{"formula": "a stack of orthorhombic Hf0.5Zr0.5O2 between TiN(111) electrodes with 5.6 more O per nm²", "case": "interface 2", "xc": "LAK", "remark": "one small model of the interface; the same calculation in HSE06 failed its lab check", "n-type Schottky barrier height (metal Fermi level to oxide CBM) [eV]": 0.74}
{"formula": "stack of amorphous HfO₂ between TiN(111) electrodes with 5.2 extra O atoms/nm²", "case": "heterointerface 2", "xc": "LAK", "remark": "one small model of the interface; the same calculation in HSE06 failed its lab check", "n-type Schottky barrier height (metal Fermi level to oxide CBM) [eV]": 0.64}
{"formula": "stack of monoclinic HfO2(010) between W(110) electrodes", "case": "heterointerface 1", "xc": "HSE06", "remark": "one small model of the interface; this method failed its lab check", "n-type Schottky barrier height (metal Fermi level to oxide CBM) [eV]": 1.43}
{"formula": "a stack of amorphous ZrO2 between Pt(111) electrodes", "case": "interface 2", "xc": "r2SCAN", "remark": "one small model of the interface; the same calculation in HSE06 failed its lab check", "n-type Schottky barrier height (metal Fermi level to oxide CBM) [eV]": 2.60}
{"formula": "a stack of amorphous Al2O3 between Mo(110) electrodes with 6.2 more O per nm²", "case": "interface 2", "xc": "LAK", "remark": "one small model of the interface; the same calculation in HSE06 failed its lab check", "n-type Schottky barrier height (metal Fermi level to oxide CBM) [eV]": 1.44}
{"formula": "stack of amorphous HfO₂ between TaN(001) electrodes with 4.8 extra O atoms/nm²", "case": "heterointerface 1", "xc": "r2SCAN", "remark": "one small model of the interface; the same calculation in HSE06 failed its lab check", "n-type Schottky barrier height (metal Fermi level to oxide CBM) [eV]": 1.32}
{"formula": "stack of amorphous SiO₂ between TaN(001) electrodes with 4.0 extra O atoms/nm²", "case": "heterointerface 1", "xc": "PBEsol", "remark": "one small model of the interface; the same calculation in HSE06 failed its lab check", "n-type Schottky barrier height (metal Fermi level to oxide CBM) [eV]": 2.63}
{"formula": "stack of amorphous ZrO₂ between TiN(001) electrodes with 5.2 extra O atoms/nm²", "case": "heterointerface 1", "xc": "LAK", "remark": "one small model of the interface; the same calculation in HSE06 failed its lab check", "n-type Schottky barrier height (metal Fermi level to oxide CBM) [eV]": 1.77}
{"formula": "stack of monoclinic HfO2(001) between Ti3AlC(001) electrodes", "case": "heterointerface 2", "xc": "HSE06", "remark": "one small model of the interface; run without spin; this method failed its lab check", "n-type Schottky barrier height (metal Fermi level to oxide CBM) [eV]": 0.86}
{"formula": "stack of amorphous Ta₂O₅ between TiN(001) electrodes with 5.2 extra O atoms/nm²", "case": "heterointerface 1", "xc": "LAK", "remark": "one small model of the interface; the same calculation in HSE06 failed its lab check", "n-type Schottky barrier height (metal Fermi level to oxide CBM) [eV]": 1.17}
{"formula": "a stack of amorphous Al2O3 between W(110) electrodes with 6.2 more O per nm²", "case": "interface 1", "xc": "PBEsol", "remark": "one small model of the interface; the same calculation in HSE06 failed its lab check", "n-type Schottky barrier height (metal Fermi level to oxide CBM) [eV]": 0.68}
{"formula": "stack of monoclinic HfO2(001) between TaC(001) electrodes", "case": "heterointerface 2", "xc": "HSE06", "remark": "one small model of the interface; this method failed its lab check", "n-type Schottky barrier height (metal Fermi level to oxide CBM) [eV]": 0.99}
{"formula": "stack of orthorhombic Hf0.5Zr0.5O2 between W(001) electrodes", "case": "heterointerface 2", "xc": "r2SCAN", "remark": "one small model of the interface; the same calculation in HSE06 failed its lab check", "n-type Schottky barrier height (metal Fermi level to oxide CBM) [eV]": 1.24}